Computed values

HSE06 hybrid DFT predicts that a neutral O vacancy (site 2 of 4) in HfTiV2O8 (Imm2) (36-atom cell) has a net spin moment of the cell of 8 μB and a largest spin moment on one atom of 1.491 μB.
BLYP gives a (110)-oriented intermetallic ScRuNiZn surface (F-43m) (film thickness 8.6 Å) (remark: doubtful: it includes the strain energy of another functional's geometry) a surface energy of 0.96 J/m2.
MACE-MPA-0 (machine-learned potential) gives fergusonite GdNbO4 an energy of formation of -3.25 eV/atom.
r2SCAN meta-GGA predicts that Al-site Na in CaTi2O4-type MgAl2O4 (25% Na substitution) has a lattice constant a of 2.766 Å, a lattice constant b of 9.433 Å, a lattice constant c of 9.921 Å, a mean distance from the doped site to its 6 nearest neighbours of 2.262 Å and a change in volume per atom of 8.518 %.
MACE-MPA-0 (machine-learned potential) predicts that Sn-site Bi in chalcopyrite ZnSnAs2 (1 out of 8) has a substitution energy of 0.78 eV.
HSEsol predicts that S-site Bi (3-fold site) in a sheet of scandium sulfide Sc2S3 (1 out of 21) has a computed widest gap near the Fermi level of 0.853 eV, a computed gap between filled and empty levels of 0.643 eV, a net spin moment of the cell of 1 μB and a largest spin moment on one atom of 0.355 μB.
SOGGA predicts that C substituting for N (next to 3 Hf and 3 Mo) in HfZrMoN3 (P63mc) (1 in 24) has a density of states within about 0.4 eV of the Fermi level of 0.447 states/eV per atom.
DFT (PBEsol) predicts that Cr-site Na in rock-salt CrN (Fm-3m) (1 out of 16) (remark: not the ground state) has a lattice constant a of 4.068 Å, a mean distance from the doped site to its 6 nearest neighbours of 2.131 Å and a change in volume per atom of 0.746 %.